Computed values

r2SCAN gives B at the Σ5(001) twist GB in fcc Ir (interstitial solute, areal density 2.71 nm⁻²) a shortest B-Ir contact of 2.10 Å, a net Bader charge of the B solute atom of 0.35 e and a segregation-induced normal expansion of the grain boundary, relative to the undecorated boundary of 0.12 Å.